Q: What does r2SCAN meta-GGA give for monoclinic Cs<sub>2</sub>Ac<sub>2</sub>SeS<sub>3</sub> (Pm) (+0.8% uniaxial strain along [100])?
A: The minimum optical phonon frequency ω<sub>min</sub> at the Γ point (imaginary modes negative) is 40.67 cm^-1, the mean high-frequency relative permittivity is 4.194 and the static refractive index n(0) averaged over directions is 2.048.

Task: estimate the r2SCAN meta-GGA result for tetragonal CaIrSn (P4/nmm) (+1.5% biaxial strain in the (001) plane).
Answer: minimum optical phonon frequency ω<sub>min</sub> at the Γ point (imaginary modes negative) 83.18 cm^-1

Task: estimate the MACE-MPA-0 (machine-learned potential) result for Zr4RuCu (Cmmm).
Answer: minimum optical phonon frequency ω<sub>min</sub> at the Γ point (imaginary modes negative) 78.99 cm^-1

Task: estimate the MACE-MPA-0 (machine-learned potential) result for orthorhombic Ti<sub>2</sub>MoAl<sub>5</sub> (Pmm2).
Answer: minimum optical phonon frequency ω<sub>min</sub> at the Γ point (imaginary modes negative) 137.1 cm^-1

Q: What does r2SCAN meta-GGA give for rhombohedral RbCO<sub>3</sub> (R-3c) (-2.4% biaxial strain in the (11-20) plane)?
A: The minimum optical phonon frequency ω<sub>min</sub> at the Γ point (imaginary modes negative) is -28.87 cm^-1.

Q: What does DFT (PBEsol) give for cubic AgTeF<sub>6</sub> (Fm-3m) (+0.8% biaxial strain in the (111) plane)?
A: The minimum optical phonon frequency ω<sub>min</sub> at the Γ point (imaginary modes negative) is 36.70 cm^-1.

Task: estimate the r2SCAN meta-GGA result for tetragonal Zn<sub>2</sub>PAt (I-42d).
Answer: minimum optical phonon frequency ω<sub>min</sub> at the Γ point (imaginary modes negative) 46.37 cm^-1, mean high-frequency relative permittivity 7.369 and static refractive index n(0) averaged over directions 2.715

Q: What does r2SCAN meta-GGA give for tetragonal Na<sub>2</sub>HgS<sub>2</sub> (I4/mmm) (on the lattice of Na2HgSe2)?
A: The minimum optical phonon frequency ω<sub>min</sub> at the Γ point (imaginary modes negative) is 40.65 cm^-1, the mean high-frequency relative permittivity is 3.469, the static refractive index n(0) averaged over directions is 1.863 and the extraordinary minus ordinary refractive index is 0.419.

Q: What does DFT (PBEsol) give for cubic TiNbZn<sub>4</sub> (F-43m)?
A: The minimum optical phonon frequency ω<sub>min</sub> at the Γ point (imaginary modes negative) is 88.82 cm^-1.

Task: estimate the r2SCAN meta-GGA result for orthorhombic CdBe<sub>4</sub>S<sub>2</sub>Se<sub>3</sub> (Imm2).
Answer: minimum optical phonon frequency ω<sub>min</sub> at the Γ point (imaginary modes negative) 49.87 cm^-1

Task: estimate the r²SCAN+rVV10 result for trigonal TiZr<sub>2</sub>S<sub>3</sub>Se<sub>3</sub> (P3m1).
Answer: minimum optical phonon frequency ω<sub>min</sub> at the Γ point (imaginary modes negative) 23.34 cm^-1

Task: estimate the HSE06 hybrid DFT result for monoclinic Y<sub>2</sub>Co<sub>2</sub>RhSi (C2/m).
Answer: minimum optical phonon frequency ω<sub>min</sub> at the Γ point (imaginary modes negative) 104.1 cm^-1